Computed values

| Compound | Symmetry | System | Functional | Remark | Result |
|---|---|---|---|---|---|
| In4GaAs5 | Imm2 | - | rev-vdW-DF2 | doubtful: it includes the strain energy of another functional's geometry | formation energy per atom -0.20 eV atom⁻¹ |
| LiYTe2 | P3m1 | - | DFT-PBEsol | - | m<sub>e</sub>* 0.57 m0 |
| YCo4Ga | F-43m | - | DFT-PBEsol | without LO-TO splitting | highest optical phonon frequency at Γ 323 1/cm |
| As2 Na2 Th1 | P-3m1 | - | DFT-PBEsol | - | static dielectric constant κ 21.9 |
| Sb2 V1 | I4/mcm | at the lattice parameters of FeSb<sub>2</sub> | DFT (LDA) | - | calculated E<sub>g</sub> 0.00 eV |
| Al3 Ru1 | P-3m1 | - | M06-SX | - | calculated E<sub>g</sub> 0.00 eV |
| Al2 Au1 Zr1 | P4/mmm | - | DFT-PBEsol | - | Debye temperature (elastic) 369.8 K |
| Au1 Nb1 | P2<sub>1</sub>/m | - | DFT-HSE06 | - | frequency of the lowest Γ-point optical mode (negative values denote imaginary frequencies) 50.39 1/cm |
| MgNb2Ni3 | P4/mmm | on the lattice of MgNb2Ir3 | DFT-PBEsol | - | frequency of the lowest Γ-point optical mode (negative values denote imaginary frequencies) 74.72 1/cm |
| Mo1 N2 Si1 | P3m1 | - | DFT (LDA) | - | DOS near E<sub>F</sub> (about ±0.2 eV) 0.151 states/eV per atom; average Fermi velocity 1.314 10⁵ m/s |
| HfRuI6 | P-31m | - | SCAN | doubtful | direction-averaged hole mass m<sub>h</sub> (harmonic mean) 1.348 m0 |
| Al6 As2 P3 Sb1 | P3m1 | - | DFT-HSE06 | - | calculated E<sub>g</sub> 1.00 eV |
| Mg3 Mn3 Se4 Te2 | P3m1 | biaxially strained by +1% in the (0001) plane | AM05+U | not the ground state | calculated E<sub>g</sub> 0.77 eV |
| Cu2 In2 S1 Se4 Zn1 | Cm | - | PET-OMat-S (machine-learned potential) | - | volume per atom 24.2 Å³ per atom |
| PbSi7C8 | P-4m2 | - | GFN1-xTB (tight binding) | - | frequency of the lowest Γ-point optical mode (negative values denote imaginary frequencies) 83.08 1/cm |
| Ca1 Ga2 Zn1 | R-3m | - | DFT-PBEsol | - | volume per atom 20.4 Å³ per atom |